{"formula": "MgCoP2O7", "sg": "#5", "xc": "GW (G₀W₀@r2SCAN)", "computed min. direct gap [eV]": 5.16, "computed band-gap energy (incl. SOC) [eV]": 5.14, "quasiparticle renormalization factor Z at the VBM": 0.73, "renormalisation factor Z at the conduction-band minimum": 0.71}
{"formula": "K4AuO4", "sg": "#87", "xc": "r2SCAN", "hole effective mass in the ab plane [m_0]": 14, "m*_h,∥c [m_0]": 1.7}
{"formula": "C5H5CoN2S2", "sg": "#14", "xc": "r2SCAN+rVV10", "number of electrons in occupied 3d states per Co atom": 7.6, "occupied Co 3d band center relative to the valence band maximum [eV]": -1.20, "number of electrons in occupied 2p states per C atom": 2.8, "occupied C 2p band center relative to the valence band maximum [eV]": -5.02, "number of electrons in occupied 2p states per N atom": 3.7, "occupied N 2p band center relative to the valence band maximum [eV]": -3.07}
{"formula": "La3Bi", "sg": "#221", "xc": "r2SCAN+rVV10", "bulk modulus B [GPa]": 47}
{"formula": "Mg2Ir2In", "sg": "#127", "xc": "r2SCAN", "reflectance at a wavelength of 450 nm [%]": 46, "reflectance at a wavelength of 550 nm [%]": 55, "reflectance at a wavelength of 633 nm [%]": 60, "reflectance at a wavelength of 650 nm [%]": 59}
{"formula": "Ni6ZnAl5", "sg": "#65", "xc": "r2SCAN", "G [GPa]": 75.5, "modulus of elasticity [GPa]": 198, "Poisson ratio (ν)": 0.31, "density [g/cm³]": 6.53, "bulk modulus of elasticity [GPa]": 175, "universal elastic anisotropy index": 2.8}
{"formula": "CaPd3F9", "sg": "#9", "xc": "HSE06", "computed bandgap [eV]": 2.20}
{"formula": "K3MgPu2O9", "sg": "#8", "xc": "r2SCAN+U", "Mg-site V_zz [×10²¹ V/m²]": 0.148, "electric field gradient asymmetry η at the magnesium nucleus": 0.63, "absolute value of the nuclear quadrupole coupling constant of magnesium [MHz]": 0.711, "highest Mg NQR frequency [MHz]": 0.200}
{"formula": "BaAg3Si", "sg": "P4/nmm", "xc": "r2SCAN", "computed bandgap [eV]": 0.00}
{"formula": "CaPd2InGa", "sg": "#129", "xc": "r2SCAN", "remark": "metallic, and in good metals electrons carry most of the heat", "K/G": 5.51, "longitudinal acoustic velocity [km s⁻¹]": 3.88, "v_t [km s⁻¹]": 1.48, "average elastic wave velocity v_m [km s⁻¹]": 1.68, "T_D [K]": 183, "glass limit of κ_lat [W/(m K)]": 0.51}
{"formula": "KTlOsF6", "sg": "C2", "xc": "r2SCAN", "electron effective mass [m_0]": 21.00}
{"formula": "RbTlW2O8", "sg": "#164", "xc": "r2SCAN shifted to the HSE06 gap", "refractive index at 589 nm (E ⊥ c)": 1.79, "refractive index for 589 nm light polarised parallel to the c-axis": 1.82}